Calculated properties

Task: estimate the MACE-MPA-0+D3(BJ) (machine-learned potential) result for a neutral Te-on-Zn antisite in Cd3ZnTe2Se2 (Cmm2) (32-atom cell, from the pure elements).
Answer: defect formation energy 2.04 eV

Q: What does DFT (PBE) give for the point defect Nb_Ta^{0} in hexagonal TaNb2N3 (P-6m2, No. 187) (24 atoms per supercell, pure elements as reference)?
A: The defect formation energy is -0.01 eV.

Q: What does AM05 give for the point defect V_Sb^{0} (site 2 of 2) in hexagonal GeSb4Te7 (36 atoms per supercell, pure elements as reference) (remark: doubtful: it includes the strain energy of another functional's geometry)?
A: The defect formation energy is 1.60 eV.

Task: estimate the DFT (PBEsol) result for the point defect V_Zr^{0} in tetragonal ordered Hf0.5Zr0.5Se2 (I-4m2, No. 119) (30 atoms per supercell, pure elements as reference).
Answer: defect formation energy 6.17 eV

Q: What does PBE+D4 give for the point defect V_P^{0} (site 1 of 6) in trigonal ordered In0.5Ga0.5P (P3m1, No. 156) (36 atoms per supercell, pure elements as reference) (remark: doubtful: it includes the strain energy of another functional's geometry)?
A: The defect formation energy is 2.40 eV.

Q: What does PET-OMat-S+D3(BJ) (machine-learned potential) give for the point defect Sb_Te^{0} in rhombohedral Sb2Se2Te (R3m, No. 160) (referenced to the elemental phases, 35 atoms per supercell, biaxial ε∥ = +2% in (0001))?
A: The defect formation energy is 0.49 eV.

Task: estimate the DFT-LDA result for the point defect V_Ta^{0} in monoclinic ScTaO4 (Pc, No. 7) (24 atoms per supercell, pure elements as reference).
Answer: defect formation energy 15.00 eV

Task: estimate the MACE-MPA-0 (machine-learned potential) result for a neutral Rb vacancy in rock-salt RbH (Fm-3m) (32-atom cell, H-rich).
Answer: defect formation energy 0.74 eV

Q: What does MACE-MPA-0 (machine-learned potential) give for the point defect Zn_Hg^{0} in trigonal ordered FeZn0.5Hg0.5Sb2 (P-3m1, No. 164) (48 atoms per supercell, pure elements as reference)?
A: The defect formation energy is -0.25 eV.

Q: What does DFT (r2SCAN) give for a neutral Te interstitial in MnTe (P-3m1) (36-atom cell, Mn-rich) (remark: doubtful: it includes the strain energy of another functional's geometry)?
A: The defect formation energy is 7.09 eV.

Task: estimate the DFT (PBEsol) result for a neutral Na vacancy in α-NaAlO2 (R-3m) (under +1.2% of biaxial strain in the (0001) plane (on the ordered crystal's own axes), 28-atom cell, from the pure elements) (remark: doubtful: it includes the strain energy of another functional's geometry).
Answer: defect formation energy 3.85 eV

Task: estimate the DFT-LDA result for the point defect In_Sb^{0} in tetragonal ordered In0.5Al0.5P0.5Sb0.5 (P-4m2, No. 115) (32 atoms per supercell, pure elements as reference) (remark: doubtful: it includes the strain energy of another functional's geometry).
Answer: defect formation energy 1.55 eV